Computed values

Compound, Symmetry, Case, Theory, Remark, Result
zinc-blende SiGe, F-43m, "interstitial Fe, an ordered alloy, in its lowest form at each charge", HSE06, not checked against measurements, change in formation energy at a hydrostatic volume change of -1.5% (charge 0) 20 meV; change in formation energy at a hydrostatic volume change of +1.5% (charge 0) -18 meV; change in formation energy at -2% biaxial strain in the (001) plane in the most favourable orientation (charge 0) 34 meV; change in formation energy at +2% biaxial strain in the (001) plane in the most favourable orientation (charge 0) -34 meV; change in formation energy at -1% strain under uniaxial stress along [110] in the most favourable orientation (charge 0) 7 meV; change in formation energy at +1% strain under uniaxial stress along [110] in the most favourable orientation (charge 0) -9 meV
"amorphous mixed oxide of indium, gallium and zinc in the atomic proportions 5:1:6", -, "Zn atom (bonded to 5 O at 1.95 to 2.30 Å), pristine, quenched model 2", r²SCAN, such values missed their lab check; a learned potential made the glass, quadrupole coupling C_Q of ⁶⁷Zn -14.6 MHz; field-gradient asymmetry η 0.54
pristine p(2×2)-reconstructed Si(100) with buckled dimers, -, "surface Si atom (bonded to 3 Si, and to P of the adsorbate; 0.5 Å below the adsorbate-free surface's top heavy atom) beside intact adsorbed PCl3, surface coverage 0.85 nm⁻²", r2SCAN on r2SCAN+rVV10 geometries, "at best metastable, as a reacted form is lower", "Bader charge of Si (ground state) 0.03 e; Bader charge of Si (with the core hole, counting its charge) -0.83 e"
an adatom of Cl on free-standing monolayer SnSe (puckered), -, -, r2SCAN+rVV10, one charge is never the lowest in HSE06 (negative U); such values missed their lab check, transition level above valence band (+1/0) 0.20 eV; transition level below conduction band (+1/0) 1.19 eV; transition level relative to the vacuum level (+1/0) -4.45 eV; transition level above valence band (0/-1) 0.36 eV; transition level below conduction band (0/-1) 1.03 eV; transition level relative to the vacuum level (0/-1) -4.30 eV
TiN(001)/a-HfO2/TiN(001) MIM structure with 5.2 added oxygen atoms per nm², -, Ti atom (bonded to 5 O at 1.86 to 2.17 Å and 1 N at 2.24 Å; 4.7 Å from the defect's centre; 2.2 Å into the amorphous HfO2 from the electrode's outer plane) at F on N's site (in the electrode's outer plane) in a stack, r2SCAN ΔSCF, "atoms' shifts narrowly missed their lab check; one small model of the interface; the stack has a lower, rebuilt form; includes a wider rearrangement of the stack; atoms move off their sites; a final state screened by an electron from the metal, up to 1 eV under the poorly screened one", "core-level Ti 2p3/2 binding energy (from the Fermi level, calibrated to one measured line) 456.54 eV; core-level Ti 2p binding-energy shift (relative to the mean line inside the electrode without the defect) 1.48 eV"
gas-phase abstraction pathway from MoO2F2 + SiH3 to MoO2F + SiH3F, -, -, r2SCAN-D4//ωB97X-D3(BJ), the same calculation in ωB97M-V missed its lab check on activation energies; a far lower saddle may exist, "activation enthalpy at 298 K (from separated reactants, doublet path) -10.4 kJ/mol"
amorphous SiO2 bearing 4.1 silicon-bound CH3 groups per square nanometer, -, "C atom (in a molecule with no bond to the surface; bonded to 3 H and S) of intact adsorbed MeSO3H, surface coverage 0.69 nm⁻²", r2SCAN ΔSCF on r2SCAN+rVV10 geometries, "its lab check passed, but had no case like this; one small patch, and a learned potential made the glass", "core-level C 1s binding energy (from the vacuum level of the adsorbate-free surface, calibrated to one measured line) 290.19 eV"
electron-impact ion-pair formation from gas-phase Ni(CO)(N2) producing Ni(CO)⁻ and N2⁺, -, -, r2SCAN-D4//ωB97X-D3(BJ), not checked against measurements, thermochemical threshold energy at 0 K 16.17 eV
the second transition state in the aqueous cleavage of the B-O bond of [B(OH)3-OSiH3]⁻ (a cluster model of borosilicate glass) by acid hydrolysis with H3O⁺, -, "3 further explicit waters, etchant at 1 mol/L, dissociative path; at this point: B-O forms", B3LYP-D4/C-PCM, -, B-O distance (bond to the leaving group) 3.786 Å; magnitude of the imaginary frequency 235 cm-1; B-O distance (forming bond) 2.020 Å; angle between the forming bond and the bond to the leaving group 45 degrees
bare monoclinic ZrO2(-111), -, "ordered monolayer of the sulfonic acid C8H18O3S (R-SO3H → RSO3* + H*, R = octyl, H* on a surface anion), 2.25 molecules per nm², 1 per cell", rev-vdW-DF2, this kind of calculation missed its lab check; such changes were mostly too negative, "change in work function on coating (the step in the vacuum level, with no band bending) -1.12 eV"
"substrate-free HfO2 film with a thickness of 8 cation layers, cut parallel to the (101) plane of the polar Pca21 crystal", -, "P ∥ c, 1 H2O(ads) per face, 36 Å² cell", one-shot HSE06 on r2SCAN+rVV10 orbitals and geometries, not checked against measurements; includes the effect of the field from its faces' net charge; it may have no barrier to the lower form; only metastable, "excess energy per surface area (mean of both faces, relative to the crystal and free H2O at 0 K) 0.899 J/m²; energy relative to the bulk monoclinic (P21/c) phase and free H2O at 0 K 327.1 meV per cation"
the reaction CHNH2* → CHNH* + H* on Al/Co-terminated CoAl(110), -, -, harmonic transition-state theory on RPBE//rev-vdW-DF2, -, "log10 of the forward rate constant in s⁻¹ (200 °C) 6.0; log10 of the forward rate constant in s⁻¹ (300 °C) 7.3; log10 of the forward rate constant in s⁻¹ (400 °C) 8.3; log10 of the backward rate constant in s⁻¹ (300 °C, per site at unit coverages) -1.6"
"amorphous mixed oxide of indium, gallium and zinc in the atomic proportions 5:1:3", -, "Zn atom (neighbours O at 1.93, 1.97, 2.01 and 2.02 Å; nearest metal In at 3.05 Å; 2.17 Å from the defect) at interstitial H (charge +1; as a hydroxyl; nearest metals Zn at 2.2 Å, Ga at 2.5 Å, In at 2.7 Å, In at 2.7 Å and In at 2.7 Å)", r²SCAN, "not checked against measurements; a learned potential made the glass; the structure isn't a minimum in HSE06; without the cell's charged background, about 0.2 eV higher per unit of positive charge; with the core hole its sign may differ", initial-state Zn 1s binding-energy shift (relative to its element's mean in the defect-free film) 0.23 eV; initial-state Zn 1s binding-energy shift (relative to the same atom without the defect) 0.50 eV
clean (110)-oriented NiAl surface, -, "tetrakis(dimethylamido)hafnium adsorbed, 0.92 nm² surface unit cell", r2SCAN+rVV10, crowded by its periodic images, shortest distance from the molecule's N to the surface's Al 1.99 Å; shortest distance from the molecule's Hf to the surface's Ni 2.67 Å; shortest distance from the molecule's Hf to the surface's Al 3.29 Å; elongation of the molecule's most stretched Hf-N bond on adsorption 15 %; net Bader charge of the adsorbed molecule -0.48 e
"Mo(110), with half a layer of O in threefold hollows (2×1)", -, "surface O atom (bonded to 3 Mo, and to Mo of the adsorbate; level with the adsorbate-free surface's top heavy atom; one of 2 alike) beside reacted MoOCl4 (split into Cl3MoO (on Mo and O) and Cl (on Mo)), coverage 0.89 per nm²", PBEsol ΔSCF on r2SCAN+rVV10 geometries, "its lab check passed, but had no case like this; other products may be lower", "core-level O 1s binding energy (from the Fermi level, calibrated to one measured line) 530.67 eV"
β-Si3N4, P63/m, "Al on Si's site next to interstitial H, charge -1, spin 1/2, about Cs symmetry, nucleus: Si with 4 N at 1.73 to 1.74 Å, 2.71 Å from the atom with the most spin", PBEsol on HSE06 geometries, this charge is never the stable one; the isotropic part lacks core polarization, isotropic ²⁹Si hyperfine coupling a -1.68 MHz; axial ²⁹Si hyperfine coupling b (A∥ = a + 2b) -0.46 MHz
"N adsorbed on clean Al(110), coverage 13.3 nm⁻²", -, surface unit cell of 0.90 nm², r2SCAN+rVV10, "a rebuilt layer, which a real surface needn't reach; from a provisional projection", mean ICOHP of the intact back bonds to Al before the modification (surface Al bonded to 3 N of the added atoms) -2.27 eV; mean ICOHP of the intact back bonds to Al after the modification (surface Al bonded to 3 N of the added atoms) -0.75 eV
"XeF2/fluorinated β-Ga2O3(010) (F_t 2.9 nm⁻², F_br 8.7 nm⁻²)", -, molecularly adsorbed at 0.73 per nm², r2SCAN+rVV10, "the surface is metastable, as it has a lower form", shortest bond from adsorbate F to surface Ga 1.91 Å; largest change in Xe-F bond length on adsorption 0.154 Å
the Ta-terminated rock-salt TaN(111) / fcc Cu(111) junction, -, "listed from the bottom up, matched at 9:13 surface cells, strained by up to 1.2%, each crystal's close-packed rows turned from the last one's by 14°", r²SCAN, this method missed its lab check; an idealized interface, work of adhesion (between the lower TaN and the upper Cu) 3.99 J/m²
"S adsorbed on clean Ni(111), coverage 4.8 nm⁻²", -, surface unit cell of 0.62 nm², r2SCAN+rVV10, -, "mean Bader charge (added S bonded to 3 Ni, in an fcc hollow) -0.51 e; mean S-Ni bond length (added S bonded to 3 Ni, in an fcc hollow) 2.138 Å"
the reaction Hf(NH)Br* → Hf(NH)* + Br* on Hf/N-terminated HfN(100), -, -, optB88-vdW//rev-vdW-DF2, the same calculation in rev-vdW-DF2 missed its lab check; the program warned about an electronic state, activation barrier from the adsorbed reactant 0.81 eV
amorphous In-Ga mixed oxide with a molar In-to-Ga ratio of 1:1, -, "Ga atom (bonded to 6 O; 3.75 Å from the defect) at an O vacancy holding one H (charge +1; as H on metal; the missing O was bonded to 3 In and 1 Ga; nearest metals Ga at 1.8 Å, In at 2.3 Å, In at 2.4 Å, Ga at 3.2 Å and In at 3.3 Å)", r²SCAN, "not checked against measurements; a learned potential made the glass; without the cell's charged background, about 0.2 eV higher per unit of positive charge; with the core hole its sign may differ", initial-state Ga 1s binding-energy shift (relative to its element's mean in the defect-free film) 0.13 eV; initial-state Ga 1s binding-energy shift (relative to the same atom without the defect) 0.00 eV
dissociation of gaseous In(NCO)2 into In(NCO) and NCO, -, -, ωB97M-V//ωB97X-D3(BJ), not checked against measurements, bond dissociation energy at 0 K 1.69 eV
polar orthorhombic (Pca21) Hf0.5Zr0.5O2 with Sn on 6.25% of the cation sites and uncompensated vacancies on 3.12% of the O sites, -, "stress-free, one quasi-random Hf15Zr15Sn2O62 cell, uniform polarization reversal with oxygen crossing the cation planes, through Pbcm", r2SCAN+rVV10, -, volume per cation site (at the transition state) 32.84 Å³; calculated band gap (at the transition state) 3.10 eV
free pair of neutral strontium and barium atoms, -, "collision: head-on, energy: CM frame, electronic state: lowest found", scalar-relativistic Hartree-Fock, not checked against measurements, distance of closest approach (at 1 eV) 3.230 Å; distance of closest approach (at 3 eV) 2.600 Å; distance of closest approach (at 10 eV) 2.099 Å; distance of closest approach (at 30 eV) 1.702 Å; distance of closest approach (at 100 eV) 1.308 Å; distance of closest approach (at 300 eV) 0.986 Å
W(110) (clean surface), -, "WCl5 adsorbed on a full inhibitor layer of acetic acid (bound by AcOH → C2H3O2* + ½ H2; 7.4 per nm²), 1.48 nm² surface unit cell", r2SCAN+rVV10, "not checked against measurements; the adsorbed precursor is ionized, so this holds only at about one per cell", molecular adsorption energy (negative if bound) -1.33 eV
"amorphous mixed oxide of indium, gallium and zinc in the atomic proportions 1:1:4", -, "In atom (bonded to 6 O; 3.33 Å from the defect) at an O vacancy holding one H (charge -1; as H on metal; the missing O was bonded to 1 In, 1 Ga and 1 Zn; nearest metals Ga at 2.0 Å, In at 2.1 Å, Zn at 2.4 Å, In at 3.2 Å and Zn at 3.5 Å)", r²SCAN, "such values missed their lab check, which had only other elements; a learned potential made the glass; it may ionize in a larger cell; metals trap two of the electrons, and in HSE06 such forms are almost never as stable as charge +1", quadrupole coupling C_Q of ¹¹⁵In -238 MHz; field-gradient asymmetry η 0.33
amorphous Ga-Zn oxide (Ga:Zn = 1:5), -, "Zn atom (bonded to 4 O; 2.86 Å from the defect) at interstitial H (charge +1; as a hydroxyl; nearest metals Ga at 2.3 Å, Zn at 2.6 Å, Ga at 2.7 Å, Zn at 2.9 Å and Zn at 3.1 Å)", LAK on r2SCAN geometries, such values missed their lab check; a learned potential made the glass, quadrupole coupling C_Q of ⁶⁷Zn 6.6 MHz
adsorbate-free Cu(100) surface, -, "ordered monolayer of the alkyne C10H18 (R-C≡CH → RCC* + ½ H2, R = octyl), molecules packed at 5.26 per nm², 2 to a cell", BEEF-vdW on rev-vdW-DF2 geometries, this kind of calculation missed its lab check; such changes were mostly too negative, change in work function on coating -1.85 eV
reaction Al(CH3CH(CH2)CH3)* + H* → Al* + CH3CH(CH3)CH3* on Al-terminated γ-TiAl(110), -, -, rev-vdW-DF2, this method puts whole depositions too far uphill, reaction energy (each species adsorbed separately) 0.87 eV
CH3CH2CH/Ru(10-11) adsorption system, -, -, r2SCAN+rVV10//rev-vdW-DF2, "the same calculation in rev-vdW-DF2 missed its lab check; some starts fell apart, so it may be short-lived", formation energy (against CH4(g) and H2(g)) 1.31 eV
ligand redistribution WCl6(g) + SiH2Cl2(g) → WHCl5(g) + SiHCl3(g), -, -, ωB97M-V//ωB97X-D3(BJ), not checked against measurements, reaction enthalpy at 298 K -27.7 kJ/mol; Gibbs energy of reaction at 100 °C and 1 bar -38.3 kJ/mol; Gibbs energy of reaction at 200 °C and 1 bar -41.3 kJ/mol; Gibbs energy of reaction at 300 °C and 1 bar -44.3 kJ/mol; Gibbs energy of reaction at 400 °C and 1 bar -47.3 kJ/mol